Within r2SCAN, Au3Ba2MgSn4 (space group P-4m2, #115) is found to have a quadrupole coupling size (Mg) of 4.62 MHz and a highest NQR line (Mg) of 1.39 MHz.
Zr2Cu2Sn (space group P4/mbm) was studied in r2SCAN, where its quadrupole coupling size (Cu) equals 23.1 MHz, its highest NQR line (Cu) equals 13.1 MHz, its field gradient Vzz (Sn) equals 1.95 ×10²¹ V/m² and its field gradient's asymmetry (Sn) equals 0.00.